Calculations on a recoiling tin atom in −2.5%-strained GaSb with VASP (LDA) yield an atomic displacement threshold energy (Ed) of 9.38 eV, a return barrier of 0.928 eV and a relaxation volume of the defect pair of -17.8 Å³.

With VASP (LDA), we obtain for a recoiling thallium atom in −1.72%-strained InP an atomic displacement threshold energy (Ed) of 11.1 eV, an EFP of 4.78 eV, a return barrier of 0.414 eV and a relaxation volume of the defect pair of -14.2 Å³.

With VASP (LDA), we obtain for a recoiling mercury atom in +1.5%-strained GaP an atomic displacement threshold energy (Ed) of 9.54 eV, a return barrier of 0.0370 eV and a relaxation volume of the defect pair of -1.28 Å³.

With VASP (LDA), we obtain for a recoiling tin atom in +1%-strained InSb an atomic displacement threshold energy (Ed) of 6.68 eV, a threshold electron energy Eth for atomic displacement of 283 keV, a return barrier of 0.652 eV and a relaxation volume of the defect pair of -17.8 Å³.

With PBEsol Born-Oppenheimer dynamics, we obtain for the Cd primary knock-on atom in GaP an atomic displacement threshold energy (Ed) of 7.09 eV.

Calculations on a recoiling germanium atom in −2.5%-strained SiC with PBEsol Born-Oppenheimer dynamics yield an atomic displacement threshold energy (Ed) of 23.7 eV.

Calculations on a recoiling gallium atom in −1%-strained GaP with PBEsol Born-Oppenheimer dynamics yield an atomic displacement threshold energy (Ed) of 9.04 eV.

Calculations on a recoiling indium atom in −0.5%-strained InAs with VASP (LDA) yield an atomic displacement threshold energy (Ed) of 8.57 eV, a threshold electron energy Eth for atomic displacement of 337 keV, an EFP of 3.59 eV and a return barrier of 0.528 eV.